Calculated properties

[PBEsol] CsRbSnClI5 [Imm2, orthorhombic] (remark: doubtful: the cell and its end members may not have kept one structure): Cs2SnClI5–Rb2SnClI5 mixing energy (I4mm endmembers as reference) = 0.386 meV/atom